First-principles data

* tetragonal BaNi$_2$GeP in P4/nmm: r²SCAN magnetic moment 0.0 μB per atom
* Nb3Co4B7 in Cmcm: r²SCAN (remark: the magnetic order is undecided) magnetic moment 0.1 μB per atom
* rhombohedral Lu$_2$CI$_2$ in R$\bar{3}$m: r²SCAN+rVV10 magnetic moment 0.0 μB per atom
* rhombohedral Ni$_5$Si$_2$Te$_8$ in R$\bar{3}$m: r²SCAN magnetic moment 0.0 μB per atom
* triclinic Si$_2$I$_3$Br$_2$ in P$\bar{1}$: r²SCAN+D4 magnetic moment 0.0 μB per atom
* cubic LiPt$_2$ in Fm$\bar{3}$m: r²SCAN magnetic moment 0.0 μB per atom
* rhombohedral HgHfF$_6$ in R$\bar{3}$: r²SCAN magnetic moment 0.0 μB per atom
* tetragonal Cs$_2$InCl$_5$ in P4/mmm: r²SCAN+rVV10 magnetic moment 0.0 μB per atom